{"compound": "chalcopyrite AgGaTe2", "system": "(101) face, top layer Ag, then Te, from the bulk band edges", "method": "HSE", "IP [eV]": 5.26}